{"formula": "(10-10) trigonal magnesium silver chloride MgAgCl₃ surface", "sg": "P-31m", "case": "thickness t = 22.7 Å", "xc": "LDA", "EA [eV]": 4.35}
{"formula": "LaH2I", "sg": "R-3m", "case": "sheet, 2 layers", "xc": "LDA", "EA [eV]": 4.07}